{"formula": "Mg2HfZn9", "sg": "No. 166", "xc": "r²SCAN", "shear modulus [GPa]": 44.0, "Young's modulus of elasticity [GPa]": 114, "ν": 0.30, "mass density [g/cm³]": 7.25, "K [GPa]": 93.5, "universal elastic anisotropy (AU)": 1.1}
{"formula": "Mg3Pt5", "sg": "No. 65", "xc": "r²SCAN", "shear modulus [GPa]": 73.6, "Young's modulus of elasticity [GPa]": 193, "ν": 0.31, "mass density [g/cm³]": 14.2, "K [GPa]": 168, "universal elastic anisotropy (AU)": 0.85}
{"formula": "Ca2Ti6O11N2", "sg": "No. 8", "xc": "r²SCAN", "shear modulus [GPa]": 57.6, "Young's modulus of elasticity [GPa]": 151, "ν": 0.31, "mass density [g/cm³]": 3.71, "K [GPa]": 125, "universal elastic anisotropy (AU)": 1.0}
{"formula": "HfTaSe", "sg": "No. 129", "xc": "r2SCAN+rVV10", "shear modulus [GPa]": 53.3, "Young's modulus of elasticity [GPa]": 130, "ν": 0.22, "mass density [g/cm³]": 12.2, "K [GPa]": 58.1, "universal elastic anisotropy (AU)": 2.8}
{"formula": "Mg4AgGa", "sg": "No. 12", "xc": "r²SCAN", "shear modulus [GPa]": 19.8, "Young's modulus of elasticity [GPa]": 52.6, "ν": 0.33, "mass density [g/cm³]": 3.84, "K [GPa]": 50.7, "universal elastic anisotropy (AU)": 5.6}
{"formula": "FePd6Au", "sg": "P4/mmm", "xc": "r²SCAN", "shear modulus [GPa]": 55.9, "Young's modulus of elasticity [GPa]": 152, "ν": 0.36, "mass density [g/cm³]": 12.4, "K [GPa]": 180, "universal elastic anisotropy (AU)": 1.0}
{"formula": "Mn5Fe3", "sg": "No. 65", "xc": "r²SCAN", "shear modulus [GPa]": 66.0, "Young's modulus of elasticity [GPa]": 167, "ν": 0.27, "mass density [g/cm³]": 7.25, "K [GPa]": 119, "universal elastic anisotropy (AU)": 2.6}
{"formula": "Mg2RhSi", "sg": "No. 194", "xc": "r²SCAN", "shear modulus [GPa]": 66.7, "Young's modulus of elasticity [GPa]": 164, "ν": 0.23, "mass density [g/cm³]": 4.47, "K [GPa]": 92.5, "universal elastic anisotropy (AU)": 0.34}
{"formula": "YSc5Al6", "sg": "No. 71", "xc": "r²SCAN", "shear modulus [GPa]": 42.8, "Young's modulus of elasticity [GPa]": 109, "ν": 0.27, "mass density [g/cm³]": 3.32, "K [GPa]": 78.4, "universal elastic anisotropy (AU)": 6.6}
{"formula": "Pd4InSb12", "sg": "No. 204", "xc": "r2SCAN+rVV10", "shear modulus [GPa]": 26.5, "Young's modulus of elasticity [GPa]": 71.8, "ν": 0.35, "mass density [g/cm³]": 7.75, "K [GPa]": 81.0, "universal elastic anisotropy (AU)": 0.50}
{"formula": "HfTaTe4", "sg": "C2/m", "xc": "r2SCAN+rVV10", "shear modulus [GPa]": 22.8, "Young's modulus of elasticity [GPa]": 54.9, "ν": 0.21, "mass density [g/cm³]": 8.35, "K [GPa]": 28.2, "universal elastic anisotropy (AU)": 1.5}
{"formula": "Y2MnRh3", "sg": "No. 166", "xc": "r²SCAN", "shear modulus [GPa]": 49.0, "Young's modulus of elasticity [GPa]": 131, "ν": 0.34, "mass density [g/cm³]": 8.42, "K [GPa]": 132, "universal elastic anisotropy (AU)": 0.86}
{"formula": "CoSnGe", "sg": "No. 216", "xc": "r²SCAN", "shear modulus [GPa]": 35.4, "Young's modulus of elasticity [GPa]": 96.8, "ν": 0.37, "mass density [g/cm³]": 8.13, "K [GPa]": 120, "universal elastic anisotropy (AU)": 0.21}
{"formula": "ScPtCu4", "sg": "No. 216", "xc": "r²SCAN", "shear modulus [GPa]": 58.4, "Young's modulus of elasticity [GPa]": 156, "ν": 0.34, "mass density [g/cm³]": 10.3, "K [GPa]": 162, "universal elastic anisotropy (AU)": 0.02}
{"formula": "ScZrIrPt", "sg": "F-43m", "xc": "r²SCAN", "shear modulus [GPa]": 32.0, "Young's modulus of elasticity [GPa]": 90.5, "ν": 0.41, "mass density [g/cm³]": 12.2, "K [GPa]": 173, "universal elastic anisotropy (AU)": 3.0}
{"formula": "HfZrMoPd", "sg": "No. 216", "xc": "r²SCAN", "shear modulus [GPa]": 70.3, "Young's modulus of elasticity [GPa]": 185, "ν": 0.31, "mass density [g/cm³]": 10.8, "K [GPa]": 164, "universal elastic anisotropy (AU)": 0.07}